Pd2CuZn2Ga (Pmc21) by r²SCAN → intermediate principal plasma energy normalized to the largest 0.93, α_sol (flat surface) 24 %, light transmittance τv of a layer of thickness 10 nm under daylight illumination 53 %, plasmonic FOM (−Re ε/Im ε) at 800 nm 3.83, 800 nm reflectivity 90 %, reflectance difference between polarizations at 800 nm 4 points
Zr2H3S2 (R3m) by r²SCAN (remark: the magnetic order is undecided) → net magnetization 0.04 μ_B/atom
Rh2Sn3S3 (R-3), (0001) surface by r2SCAN+rVV10 → surface energy σ 1.19 J/m^2
KAu5Ga8 (P-3m1) by r²SCAN → transport spin polarization (negative if minority spins dominate) 0.00 %, largest minus smallest principal plasma frequency 5.27 eV
PtVB5P6O26 (P2), temperature: 300 by r²SCAN → κL,c(300 K) from DFT (r2SCAN) + phonon BTE 16.96 W/m-K
GdRuZnB6 (Pbam) by r²SCAN (remark: the magnetic order is undecided) → net magnetization 0.00 μ_B/atom
Ga2Se3 (P61), temperature: 300 by Boltzmann equation in PET-MAD, on a structure that the potential relaxed and DFT didn't → proportion of lattice thermal conductivity due to interband phonon tunnelling at room temperature (Boltzmann transport, machine-learned interatomic potential) 3.89 %, τ_4ph⁻¹/τ_tot⁻¹ for heat-carrying phonons at room temperature (machine-learned potential, Boltzmann equation) 11.3 %, Λ50 at room temperature (phonon BTE, MLIP) 76.9 nm, lattice thermal conductivity along the a axis at room temperature from the Boltzmann transport equation with a machine learning interatomic potential 3.44 W/m-K, lattice thermal conductivity along the b axis at room temperature from the Boltzmann transport equation with a machine-learning potential 3.44 W/m-K, c-axis lattice thermal conductivity at room temperature from the Boltzmann transport equation with a machine-learned potential 3.86 W/m-K [measured: Ga2Se3 (defect zinc blende, F-43m): thermal conductivity 0.51 W/(m K) (lattice part); Ga2Se3 (phase not stated): thermal conductivity 0.005 W/(cm K), or 0.5 W/(m K) (298 K, lattice part)]
Sc3Se4 (Cmmm) by r2SCAN, for the best-conducting or the mean polarisation → ħω_p of the lowest plasmon (most conductive polarisation or polarisation average) 1.19 eV
Dy2MgSi2 (P4/mbm) by r²SCAN → electrical resistivity due to phonon scattering at room temperature in the direction of highest conductivity, calculated with r²SCAN 26.34 μΩ cm, ρ_max/ρ_min over crystal directions in r2SCAN 1.67, phonon-limited resistivity at 77 K from the Ziman formula (r2SCAN) 4.62 μΩ cm, phonon-limited temperature coefficient of resistivity α (r2SCAN, 300 K) 0.381 % per K, electron momentum relaxation time at room temperature (Drude model) 17.6 fs, intraband plasma energy at the r2SCAN level 2.77 eV
InS (Pnnm), temperature: 600, bands: hse06, carriers: holes, doping: 19 by perturbation theory (r2SCAN) → high-frequency dielectric constant used as input to AMSET 7.8
Ba2AuP (Fm-3m), temperature: 600, carriers: holes, doping: 19 by r²SCAN → p-type power factor anisotropy at 600 K (AMSET, best-axis peak over worst-axis value at the same doping) 1.0, peak p-type ZT at 600 K with an assumed lattice thermal conductivity 1.36, deformation potential constant for holes 1.2 eV, high-frequency dielectric constant used as input to AMSET 14.9
Fe2Co (Cmcm) by r²SCAN → net magnetization 2.46 μ_B/atom